Computed values

Q: What does PBEsol give for orthorhombic Sr2Cu2Ag (space group Immm)?
A: The ρ(300 K) is 24 μΩ-cm.

Task: estimate the PBEsol result for trigonal Ti3MoGe2 (space group P-3m1).
Answer: ρ(300 K) 67 μΩ-cm

Q: What does PBEsol give for hexagonal HfZrAsP (space group P63mc)?
A: The ρ(300 K) is 22 μΩ-cm.

Q: What does r²SCAN give for tetragonal LaHfRh2 (space group P4/mmm)?
A: The ρ(300 K) is 54 μΩ-cm.

Task: estimate the r²SCAN result for ScHfAl (space group P4/nmm).
Answer: ρ(300 K) 70 μΩ-cm

Q: What does r²SCAN give for tetragonal BaMgIn3 (space group I4mm)?
A: The ρ(300 K) is 35 μΩ-cm.

Task: estimate the PBEsol result for LaPd2Au4 (space group I4/mmm) (on the lattice of SrPd2Au4).
Answer: ρ(300 K) 13 μΩ-cm

Task: estimate the PBEsol result for rhombohedral SrPt2Al (space group R-3m).
Answer: ρ(300 K) 12 μΩ-cm

Q: What does PBEsol give for cubic W3P (space group Pm-3n) (remark: doubtful)?
A: The ρ(300 K) is 53 μΩ-cm.

Task: estimate the PBEsol result for orthorhombic TiRu3RhAl3 (space group Amm2).
Answer: ρ(300 K) 10 μΩ-cm

Q: What does PBEsol give for orthorhombic V6RuMo (space group Amm2)?
A: The ρ(300 K) is 15 μΩ-cm.

Q: What does PBEsol give for tetragonal RuNi2Al3 (space group P4/mmm)?
A: The ρ(300 K) is 10 μΩ-cm.

Task: estimate the r²SCAN result for tetragonal SrMgCd5 (space group I-4m2).
Answer: ρ(300 K) 14 μΩ-cm

Task: estimate the r²SCAN result for TaHf3C4 (space group Pm-3m).
Answer: ρ(300 K) 17 μΩ-cm

Q: What does r²SCAN give for tetragonal V5RuGe2 (space group P-4m2)?
A: The ρ(300 K) is 70 μΩ-cm.

Q: What does r²SCAN give for TiTa2Si2 (space group P4/mbm)?
A: The ρ(300 K) is 26 μΩ-cm.